Relaxed structures from a DFT study of these cases:
- the reaction La(SCH3)* + Cl* + CH3SH(g) → La(SCH3)2* + HCl(g) at a top La atom (originally bonded to 8 Cl) on LaCl3(10-10)
- the reaction La(SCH3)2* + Cl* → La vacancy + LaCl(SCH3)2(g) at a top La atom (originally bonded to 8 Cl) on LaCl3(10-10)
- the reaction La* + 3 Cl* → La vacancy + LaCl3(g) at a top La atom (originally bonded to 8 Cl) on LaCl3(10-10)
- the reaction La* + 3 Cl* + 2 CH3SH(g) → La vacancy + LaCl(SCH3)2(g) + 2 HCl(g) at a top La atom (originally bonded to 8 Cl) on LaCl3(10-10)
- the etch reaction LaCl3(s) + 2 CH3SH(g) → LaCl(SCH3)2(g) + 2 HCl(g) of bulk LaCl3 (P63/m)
- a top La atom (originally bonded to 8 Cl) carrying 1 SCH3 (the surface has 1 Cl fewer) on LaCl3(10-10)
- a top La atom (originally bonded to 8 Cl) carrying 2 SCH3 (the surface has 2 Cl fewer) on LaCl3(10-10)

They can include metastable forms and reference structures, such as a clean host or a free molecule. Learned potentials proposed many of the starting structures, and made any amorphous part.

A slab (2 C, 70 Cl, 6 H, 24 La and 2 S atoms), relaxed in r2SCAN+rVV10 with the first 24 atoms held:
104
Lattice="14.9225 0 0 7.4612 13.1115 0 0 0 32.5" pbc="T T F"
Cl 4.605 1.092 6.001
Cl 12.065 1.092 6
Cl 4.604 5.463 6
Cl 12.065 5.463 6
Cl 12.065 9.834 6
Cl 19.526 9.833 6.001
Cl 1.692 1.092 7.381
Cl 9.152 1.092 7.381
Cl 9.153 5.463 7.381
Cl 16.614 5.463 7.381
Cl 9.153 9.833 7.381
Cl 16.614 9.833 7.381
La 3.735 3.277 7.649
La 11.196 3.277 7.649
La 11.196 7.648 7.649
La 18.657 7.647 7.649
La 11.196 12.018 7.649
La 18.657 12.018 7.649
Cl 6.613 3.278 7.957
Cl 14.074 3.277 7.956
Cl 6.613 7.648 7.957
Cl 14.074 7.648 7.956
Cl 14.074 12.018 7.957
Cl 21.535 12.018 7.956
Cl 4.499 1.092 9.486
Cl 11.957 1.092 9.483
Cl 4.497 5.461 9.484
Cl 11.958 5.465 9.484
Cl 11.961 9.834 9.486
Cl 19.418 9.833 9.483
La 7.43 1.093 9.769
La 14.889 1.092 9.771
La 7.426 5.463 9.769
La 14.888 5.462 9.768
La 7.427 9.833 9.77
La 14.891 9.832 9.769
Cl 1.934 3.279 9.968
Cl 9.396 3.278 9.971
Cl 9.395 7.647 9.968
Cl 16.857 7.647 9.971
Cl 9.397 12.018 9.971
Cl 16.857 12.019 9.973
Cl 6.288 3.275 11.388
Cl 13.74 3.281 11.379
Cl 6.278 7.645 11.379
Cl 13.75 7.65 11.387
Cl 13.754 12.019 11.388
Cl 21.207 12.018 11.378
Cl 1.171 1.102 12.468
Cl 8.64 1.098 12.48
Cl 8.621 5.469 12.47
Cl 16.084 5.457 12.47
Cl 8.633 9.823 12.468
Cl 16.101 9.828 12.479
Cl 5.529 1.091 13.885
Cl 12.981 1.097 13.874
Cl 5.515 5.456 13.887
Cl 12.977 5.47 13.886
Cl 12.991 9.835 13.884
Cl 20.44 9.828 13.876
La 7.489 3.281 14.093
La 14.934 3.276 14.082
La 14.951 7.643 14.09
La 7.472 7.651 14.081
La 7.487 12.018 14.081
La 14.971 12.019 14.077
Cl 2.953 3.276 14.37
Cl 10.402 3.307 14.369
Cl 10.415 7.649 14.369
Cl 17.864 7.622 14.372
Cl 10.421 12.018 14.367
Cl 17.899 12.017 14.381
Cl 0.844 1.095 15.901
Cl 8.293 1.071 15.927
Cl 8.294 5.474 15.902
Cl 15.756 5.452 15.902
Cl 8.306 9.829 15.901
Cl 15.755 9.853 15.926
La 3.718 1.098 16.189
La 11.174 1.113 16.219
La 3.712 5.458 16.209
La 11.172 5.469 16.208
La 11.18 9.827 16.188
La 18.632 9.814 16.225
Cl 5.762 3.273 16.483
Cl 13.223 3.294 16.485
Cl 5.761 7.633 16.487
Cl 13.224 7.653 16.481
Cl 13.211 12.018 16.469
S 20.653 12.017 16.493
Cl 2.846 3.257 17.861
Cl 10.295 3.327 17.879
Cl 17.757 7.599 17.881
Cl 10.308 7.669 17.861
Cl 10.31 12.018 17.859
H 15.554 11.808 18.05
S 17.977 12.031 18.011
C 21.501 12.016 18.105
H 7.196 11.124 18.18
H 22.134 12.898 18.172
C 16.32 12.074 18.774
H 20.746 12.026 18.889
H 16.13 13.078 19.15
H 16.301 11.368 19.602

A slab (2 C, 70 Cl, 6 H, 24 La and 2 S atoms), relaxed in r2SCAN+rVV10 with the first 24 atoms held:
104
Lattice="14.9225 0 0 7.4612 13.1115 0 0 0 32.5" pbc="T T F"
Cl 4.605 1.092 6.001
Cl 12.065 1.092 6
Cl 4.604 5.463 6
Cl 12.065 5.463 6
Cl 12.065 9.834 6
Cl 19.526 9.833 6.001
Cl 1.692 1.092 7.381
Cl 9.152 1.092 7.381
Cl 9.153 5.463 7.381
Cl 16.614 5.463 7.381
Cl 9.153 9.833 7.381
Cl 16.614 9.833 7.381
La 3.735 3.277 7.649
La 11.196 3.277 7.649
La 11.196 7.648 7.649
La 18.657 7.647 7.649
La 11.196 12.018 7.649
La 18.657 12.018 7.649
Cl 6.613 3.278 7.957
Cl 14.074 3.277 7.956
Cl 6.613 7.648 7.957
Cl 14.074 7.648 7.956
Cl 14.074 12.018 7.957
Cl 21.535 12.018 7.956
Cl 4.5 1.092 9.486
Cl 11.957 1.092 9.483
Cl 4.498 5.461 9.484
Cl 11.957 5.463 9.484
Cl 11.959 9.834 9.485
Cl 19.418 9.832 9.484
La 7.429 1.092 9.771
La 14.889 1.092 9.771
La 7.429 5.463 9.77
La 14.888 5.462 9.769
La 7.427 9.833 9.768
La 14.89 9.833 9.769
Cl 1.936 3.279 9.969
Cl 9.396 3.277 9.974
Cl 9.396 7.646 9.97
Cl 16.857 7.65 9.97
Cl 9.397 12.017 9.97
Cl 16.857 12.019 9.974
Cl 6.287 3.277 11.389
Cl 13.745 3.278 11.375
Cl 6.282 7.644 11.381
Cl 13.743 7.652 11.381
Cl 13.748 12.02 11.389
Cl 21.207 12.017 11.375
Cl 1.18 1.092 12.467
Cl 8.632 1.092 12.485
Cl 8.627 5.465 12.479
Cl 16.091 5.471 12.469
Cl 8.63 9.823 12.468
Cl 16.087 9.831 12.479
Cl 5.514 1.092 13.883
Cl 12.965 1.091 13.878
Cl 5.511 5.465 13.887
Cl 12.967 5.466 13.878
Cl 12.972 9.831 13.887
Cl 20.428 9.83 13.876
La 7.484 3.281 14.091
La 14.95 3.273 14.076
La 14.932 7.64 14.084
La 7.472 7.656 14.083
La 7.49 12.022 14.075
La 14.944 12.015 14.091
Cl 2.961 3.277 14.38
Cl 10.414 3.284 14.404
Cl 17.866 7.639 14.38
Cl 10.404 7.658 14.38
Cl 10.423 12.018 14.379
Cl 17.874 12.013 14.403
Cl 0.855 1.091 15.913
Cl 8.262 1.093 15.913
Cl 8.275 5.47 15.908
Cl 15.765 5.461 15.903
Cl 8.303 9.835 15.903
Cl 15.736 9.827 15.909
La 3.727 1.093 16.199
La 11.14 1.092 16.247
La 3.718 5.467 16.206
La 11.153 5.473 16.223
La 11.179 9.83 16.206
La 18.615 9.824 16.22
Cl 5.75 3.282 16.486
S 13.193 3.279 16.455
Cl 13.214 7.639 16.488
Cl 5.753 7.658 16.488
Cl 13.211 12.015 16.486
S 20.654 12.017 16.454
Cl 2.836 3.269 17.872
Cl 10.285 3.306 17.932
Cl 17.762 7.613 17.884
Cl 10.301 7.684 17.884
Cl 10.297 12.025 17.872
Cl 17.748 11.994 17.933
C 13.96 3.32 18.104
C 21.42 11.953 18.103
H 14.585 2.437 18.23
H 14.586 4.207 18.186
H 7.053 11.023 18.206
H 22.112 12.787 18.207
H 13.173 3.34 18.857
H 20.636 12.011 18.856

A slab (2 C, 70 Cl, 6 H, 24 La and 2 S atoms), relaxed in r2SCAN+rVV10 with the first 24 atoms held:
104
Lattice="14.9225 0 0 7.4612 13.1115 0 0 0 32.5" pbc="T T F"
Cl 4.605 1.092 6.001
Cl 12.065 1.092 6
Cl 4.604 5.463 6
Cl 12.065 5.463 6
Cl 12.065 9.834 6
Cl 19.526 9.833 6.001
Cl 1.692 1.092 7.381
Cl 9.152 1.092 7.381
Cl 9.153 5.463 7.381
Cl 16.614 5.463 7.381
Cl 9.153 9.833 7.381
Cl 16.614 9.833 7.381
La 3.735 3.277 7.649
La 11.196 3.277 7.649
La 11.196 7.648 7.649
La 18.657 7.647 7.649
La 11.196 12.018 7.649
La 18.657 12.018 7.649
Cl 6.613 3.278 7.957
Cl 14.074 3.277 7.956
Cl 6.613 7.648 7.957
Cl 14.074 7.648 7.956
Cl 14.074 12.018 7.957
Cl 21.535 12.018 7.956
Cl 4.499 1.092 9.486
Cl 11.957 1.092 9.484
Cl 4.498 5.462 9.484
Cl 11.958 5.463 9.483
Cl 11.96 9.834 9.485
Cl 19.419 9.832 9.484
La 7.429 1.091 9.77
La 14.889 1.092 9.769
La 7.428 5.464 9.769
La 14.889 5.463 9.768
La 7.427 9.832 9.77
La 14.889 9.833 9.77
Cl 1.934 3.279 9.967
Cl 9.396 3.278 9.974
Cl 9.397 7.646 9.968
Cl 16.857 7.648 9.972
Cl 9.397 12.018 9.972
Cl 16.857 12.018 9.972
Cl 6.289 3.278 11.387
Cl 13.741 3.28 11.376
Cl 6.284 7.643 11.383
Cl 13.745 7.65 11.384
Cl 13.75 12.021 11.389
Cl 21.209 12.016 11.377
Cl 1.175 1.106 12.465
Cl 8.635 1.087 12.482
Cl 8.629 5.473 12.478
Cl 16.087 5.457 12.47
Cl 8.632 9.819 12.468
Cl 16.088 9.833 12.476
Cl 5.525 1.096 13.887
Cl 12.979 1.091 13.869
Cl 5.522 5.463 13.895
Cl 12.981 5.465 13.88
Cl 12.978 9.838 13.883
Cl 20.434 9.823 13.878
La 7.5 3.282 14.077
La 14.928 3.273 14.078
La 14.942 7.645 14.085
La 7.477 7.652 14.093
La 7.5 12.016 14.074
La 14.95 12.018 14.095
Cl 2.949 3.279 14.371
Cl 10.409 3.288 14.374
Cl 17.867 7.636 14.375
Cl 10.405 7.66 14.374
Cl 10.426 12.02 14.37
Cl 17.875 12.004 14.39
Cl 0.842 1.098 15.902
Cl 8.29 1.115 15.93
Cl 8.305 5.444 15.933
Cl 15.748 5.452 15.902
Cl 8.309 9.832 15.904
Cl 15.741 9.832 15.906
La 3.714 1.096 16.192
La 11.173 1.092 16.221
La 3.7 5.463 16.204
La 11.186 5.471 16.214
La 11.184 9.829 16.202
La 18.62 9.824 16.221
S 20.666 12.003 16.448
Cl 5.747 3.281 16.47
Cl 13.205 3.273 16.488
Cl 5.758 7.645 16.492
Cl 13.224 7.661 16.481
Cl 13.217 12.027 16.485
Cl 2.846 3.266 17.863
Cl 17.759 7.616 17.876
Cl 10.302 7.68 17.871
Cl 10.297 12.026 17.861
Cl 17.746 11.998 17.912
H 8.12 3.228 17.955
S 10.554 3.3 18.037
C 21.427 11.99 18.101
H 7.052 11.059 18.236
H 22.12 12.826 18.179
C 8.87 3.323 18.735
H 20.639 12.079 18.849
H 8.726 4.263 19.265
H 8.775 2.495 19.435

A slab (2 C, 70 Cl, 6 H, 24 La and 2 S atoms), relaxed in r2SCAN+rVV10 with the first 24 atoms held:
104
Lattice="14.9225 0 0 7.4612 13.1115 0 0 0 32.5" pbc="T T F"
Cl 4.605 1.092 6.001
Cl 12.065 1.092 6
Cl 4.604 5.463 6
Cl 12.065 5.463 6
Cl 12.065 9.834 6
Cl 19.526 9.833 6.001
Cl 1.692 1.092 7.381
Cl 9.152 1.092 7.381
Cl 9.153 5.463 7.381
Cl 16.614 5.463 7.381
Cl 9.153 9.833 7.381
Cl 16.614 9.833 7.381
La 3.735 3.277 7.649
La 11.196 3.277 7.649
La 11.196 7.648 7.649
La 18.657 7.647 7.649
La 11.196 12.018 7.649
La 18.657 12.018 7.649
Cl 6.613 3.278 7.957
Cl 14.074 3.277 7.956
Cl 6.613 7.648 7.957
Cl 14.074 7.648 7.956
Cl 14.074 12.018 7.957
Cl 21.535 12.018 7.956
Cl 4.499 1.092 9.484
Cl 11.96 1.092 9.481
Cl 4.497 5.459 9.484
Cl 11.956 5.463 9.482
Cl 11.96 9.835 9.485
Cl 19.417 9.833 9.482
La 7.429 1.093 9.782
La 14.889 1.092 9.763
La 7.427 5.457 9.773
La 14.888 5.467 9.762
La 7.427 9.828 9.764
La 14.89 9.84 9.774
Cl 1.933 3.281 9.966
Cl 9.398 3.268 9.982
Cl 9.395 7.641 9.966
Cl 16.857 7.652 9.97
Cl 9.395 12.016 9.97
Cl 16.858 12.029 9.981
Cl 6.291 3.267 11.391
Cl 13.735 3.284 11.369
Cl 6.278 7.64 11.374
Cl 13.744 7.654 11.378
Cl 13.752 12.028 11.39
Cl 21.204 12.014 11.368
Cl 1.17 1.105 12.455
Cl 8.619 5.462 12.48
Cl 16.082 5.469 12.462
Cl 8.632 9.806 12.458
Cl 16.089 9.839 12.482
Cl 8.63 1.091 12.557
Cl 5.483 1.095 13.888
Cl 12.971 1.095 13.853
Cl 5.499 5.472 13.883
Cl 12.97 5.475 13.87
Cl 12.966 9.823 13.874
Cl 20.43 9.817 13.863
La 7.494 12.006 14.049
La 7.471 3.284 14.127
La 14.925 3.282 14.056
La 7.466 7.64 14.079
La 14.94 7.655 14.078
La 14.935 12.016 14.124
Cl 10.407 12.006 14.348
Cl 2.931 3.29 14.353
Cl 10.419 3.294 14.392
Cl 10.407 7.638 14.364
Cl 17.861 7.646 14.367
Cl 17.9 12.01 14.408
Cl 0.824 1.094 15.875
Cl 8.296 5.468 15.926
Cl 15.742 5.469 15.888
Cl 8.301 9.815 15.89
Cl 15.744 9.835 15.926
S 8.316 1.088 16.002
La 3.667 1.095 16.16
La 11.22 1.1 16.221
La 3.682 5.475 16.196
La 11.183 5.469 16.2
La 11.163 9.812 16.182
La 18.631 9.822 16.215
S 20.689 11.994 16.431
Cl 5.706 3.32 16.463
Cl 13.25 3.294 16.464
Cl 5.748 7.646 16.484
Cl 13.214 7.65 16.475
Cl 13.165 11.983 16.462
C 7.728 1.056 17.726
H 6.651 1.183 17.752
Cl 2.811 3.257 17.843
Cl 10.269 12.025 17.839
Cl 10.397 3.331 17.923
Cl 17.752 7.623 17.875
Cl 10.304 7.657 17.862
Cl 17.845 11.983 17.959
C 21.462 12.027 18.078
H 22.118 12.892 18.148
H 8.002 0.101 18.164
H 7.128 11.122 18.213
H 8.198 1.879 18.259
H 20.675 12.083 18.829

A molecule (2 C, 1 Cl, 6 H, 1 La and 2 S atoms), relaxed in r2SCAN+rVV10:
12
pbc="F F F"
La 0.755 0.9 0.081
Cl 0.737 3.483 -0.347
S -1.399 -0.552 -0.527
C -2.204 0.913 -1.264
H -2.419 0.724 -2.314
H -1.585 1.821 -1.209
H -3.135 1.123 -0.74
S 2.731 -0.242 1.439
C 1.786 -1.788 1.252
H 2.379 -2.527 0.716
H 1.512 -2.183 2.228
H 0.842 -1.672 0.686

A molecule (2 C, 1 Cl, 6 H, 1 La and 2 S atoms), relaxed in r2SCAN+rVV10:
12
pbc="F F F"
La 0.343 0.093 0.153
Cl -2.146 -0.592 -0.346
S 2.226 -1.775 -0.028
C 0.933 -3.065 -0.064
H 1.074 -3.745 0.774
H 0.998 -3.625 -0.995
H -0.089 -2.663 0.001
S 0.98 2.673 0.092
C -0.796 3.102 0.103
H -1.019 3.711 0.977
H -1.045 3.661 -0.797
H -1.459 2.224 0.131
